Calculated properties

When the gas-phase dissociation 2-C4F8 → CF3CFCFCF2 + F (parent molecule: (E)-octafluoro-2-butene) is calculated with B2GP-PLYP-D3(BJ)//ωB97X-D3(BJ) (remark: not checked against measurements), the bond dissociation energy at 0 K is 4.81 eV.